DFT results

harmonic transition-state theory on rev-vdW-DF2 gives the elementary step hfac* + HCOOH* → H(hfac)* + HCOO* over Ir(111) (Hhfac: hexafluoroacetylacetone (enol), hfac: hexafluoroacetylacetonate) (remark: this method missed its lab check on barriers; a lower minimum lies just before the saddle) a log10(k$_f$/s⁻¹) at 200 °C, per site at unit coverages of 13.0, a log10(k$_f$/s⁻¹) at 300 °C, per site at unit coverages of 13.1 and a log10(k$_f$/s⁻¹) at 400 °C, per site at unit coverages of 13.1.
PBE0-D3(BJ) predicts that the gas-phase reaction AsH2(tBu) + HF → AsH(tBu)F + H2 has an enthalpy change of the reaction at 298 K of 6.4 kJ mol⁻¹ and an entropy of reaction at 298 K and 1 bar of -18 J/(mol K).
HSE06 on r2SCAN geometries predicts that an O atom (bonded to 2 In and 1 Zn; 2.94 Å from the defect) at an O vacancy holding one H (charge +1; as H on metal; the missing O was bonded to 2 In and 2 Ga; nearest metals Ga at 1.8 Å, In at 2.1 Å, Ga at 2.3 Å, In at 2.5 Å and In at 3.6 Å) in melt-quenched amorphous InGaZnO$_4$ (quench rate 270 K/ps) (remark: such values missed their lab check; a learned potential made the glass) has an oxygen-17 quadrupolar coupling C_Q of 6.44 MHz.
harmonic transition-state theory on RPBE//rev-vdW-DF2 predicts that the reaction CH2C(C)CH* → CH2CC* + CH* on Si-terminated tetragonal MoSi2(112) (remark: the surface itself rearranges) has a log10(k$_f$/s⁻¹) at 200 °C of -7.1, a log10(k$_f$/s⁻¹) at 300 °C of -3.5, a log10(k$_f$/s⁻¹) at 400 °C of -0.9 and a common logarithm of the rate constant of the back reaction in s⁻¹ per site, at 300 °C and unit coverages of -1.0.
r2SCAN+rVV10 predicts that the 4-formula-unit SrTiO$_3$ perovskite supercell with 1 Y substituted for Ti and 1 F for O (lowest arrangement found, stress-free, space group P1) (remark: not checked against measurements) has an avg. bond distance for Sr of 2.707 angstrom, a length of the shortest bond to any strontium atom of 2.492 angstrom, an effective CN of Sr atoms of 9.5, a maximum displacement of strontium atoms from their ideal sites of 0.24 angstrom, an avg. bond distance for Ti of 1.929 angstrom and a length of the shortest bond to any titanium atom of 1.816 angstrom.
rev-vdW-DF2 with HSE06 band edges predicts that interstitial B in rhombohedral yttrium oxyfluoride in No. 166 (with the pure elements as reservoirs) (remark: a lower state may be missing; an unsure finite-size correction; not checked against measurements) has a formation energy with the Fermi level at midgap of 2.30 eV and an equilibrium charge state for a mid-gap Fermi level of 3 e.
PBEsol on rescaled r2SCAN geometries predicts that a free-standing 0.75 nm thick (001) film of TiSi in Pnma (12 atomic layers, both faces Si/Ti-terminated and cut 1.13 Å above the next Si/Ti layer, 300 K, current along [100]) (remark: not checked against measurements) has a width-normalized ballistic conductance at ΔE$_F$ = -0.2 eV of 2.85 G₀/nm, a width-normalized ballistic conductance at ΔE$_F$ = -0.1 eV of 3.76 G₀/nm, a width-normalized ballistic conductance at ΔE$_F$ = +0.1 eV of 2.09 G₀/nm and a width-normalized ballistic conductance at ΔE$_F$ = +0.2 eV of 2.47 G₀/nm.
r2SCAN+rVV10 predicts that HfO$_2$ in the polar orthorhombic Pca2_1 structure with Gd replacing 12.5% and Ti replacing 6.25% of the cations, charge-balanced by vacancies on 3.12% of the O sites (stress-free, one quasi-random Hf26Gd4Ti2O62 cell) (remark: not checked against measurements; the polar phase is strongly distorted) has a unit-cell edge length a of 5.212 angstrom, a unit-cell parameter b of 5.080 angstrom and a c of 5.088 angstrom.
GGA-PBEsol predicts that Mg-Nb co-doped wurtzite GaN with 8.33% Mg and 4.17% Nb on the cation sites (stress-free, one quasi-random Ga42Mg4Nb2N48 cell) (remark: not checked against measurements) has a thickness-mode electromechanical coupling coefficient kt² of 2.3 %.
GGA-PBEsol gives ZrO$_2$ in the polar orthorhombic Pca2_1 structure with La replacing 6.25% and Ti replacing 3.12% of the cations, charge-balanced by vacancies on 1.56% of the O sites (stress-free, one quasi-random Zr29La2TiO63 cell, single domain, axis 1 the long one and 3 along the polarization as counted from fluorite) (remark: not checked against measurements) a piezoelectric charge constant d33 of -2.8 pm/V, a piezoelectric charge constant d31 of -2.9 pm/V, a piezoelectric charge constant d32 of -3.5 pm/V, a piezoelectric charge constant d15 of -4.4 pm/V, a piezoelectric charge constant d24 of 10.5 pm/V and an effective d33,f of a film clamped by its substrate, along c of -4.92 pm/V.
r²SCAN gives the 12 Zn atoms in amorphous ternary oxide containing indium and zinc in a mole ratio of 5 to 1 (defect-free, quenched sample 2) (remark: not checked against measurements; a learned potential made the glass) an initial-state ΔBE(Zn 1s), avg. of the 8 atoms bonded to 4 O vs. avg. of all Zn of -0.07 eV and an initial-state ΔBE(Zn 1s), avg. of the 4 atoms bonded to 5 O vs. avg. of all Zn of 0.15 eV.
r2SCAN-D4//ωB97X-D3(BJ) predicts that the gas-phase dissociative electron attachment e⁻ + InCl2(PH3) → InCl2⁻ + PH3 (remark: not checked against measurements) has a thermochemical threshold at 0 K of -2.72 eV.